Calculated properties

[PBE] GeSiO4 [Cmmm]: longest O–X distance (X = first-shell neighbor) = 1.954 Å